DFT results

DFT (r2SCAN) predicts that AgZn2AlO4 in I-42m has a net magnetization of 0.0 μB per atom.